bare Cu(111), reaction HfCl4 → HfCl3* + Cl* at a full inhibitor layer of 1,2-ethanedithiol (bound by ethanedithiol → C2H5S2* + ½ H2; 6.1 per nm²), less one molecule per cell,, 1.48 nm² cell, gas at 10 Pa
functional: transition-state theory on r2SCAN+rVV10
remark: not checked against measurements; a surface atom is drawn up, over an unknown barrier; an unconfirmed saddle; the reference layer relaxed to a lower form; with estimated vibrations
log10 of the prefactor of the reaction from the adsorbed state in s⁻¹ (250 °C): 13.1
log10 of the rate constant of the reaction from the adsorbed state in s⁻¹ (250 °C): -6.4

(2×1) oxygen-covered Mo(110) surface (½ ML in threefold sites), reaction Hf(NMe2)4 → C8H23HfN4* + H* (by C-H scission, on the surface's metal atoms; Hf(NMe2)4 = tetrakis(dimethylamido)hafnium) at a full inhibitor layer of butanethiol (bound by BuSH → C4H9S* + ½ H2; 5.0 per nm²), supercell area 1.82 nm², p_gas = 10 Pa
functional: transition-state theory on r2SCAN+rVV10
remark: not checked against measurements; a higher saddle may lie on the way; an unconfirmed saddle; its electronic state is in doubt; with estimated vibrations
log10 of the prefactor of the reaction from the adsorbed state in s⁻¹ (250 °C): 7.8
log10 of the rate constant of the reaction from the adsorbed state in s⁻¹ (250 °C): -30.1

pristine (100) surface of TiN, reaction [C2F3O2]* + Mo(CO)6 → [C2F3O2]Mo(CO)5* + CO at a full inhibitor layer of CF3COOH (bound by CF3COOH → C2O2F3* + ½ H2; 5.6 per nm²), supercell area 1.78 nm², p_gas = 10 Pa
functional: transition-state theory on r2SCAN+rVV10
remark: not checked against measurements; from a constrained structure, not a true saddle; with estimated vibrations
log10 of the prefactor of the reaction from the adsorbed state in s⁻¹ (250 °C): 10.6
log10 of the rate constant of the reaction from the adsorbed state in s⁻¹ (250 °C): -54.1

bare W(110), reaction Al(iBu)3 → Al(iBu)2* + iBu* (Al(iBu)3 = triisobutylaluminium) at a full inhibitor layer of butanethiol (bound by BuSH → C4H9S* + ½ H2; 6.1 per nm²), 1.48 nm² cell, gas at 10 Pa
functional: transition-state theory on r2SCAN+rVV10
remark: not checked against measurements; from a constrained structure, not a true saddle; with estimated vibrations
log10 of the prefactor of the reaction from the adsorbed state in s⁻¹ (250 °C): 11.8
log10 of the rate constant of the reaction from the adsorbed state in s⁻¹ (250 °C): -95.5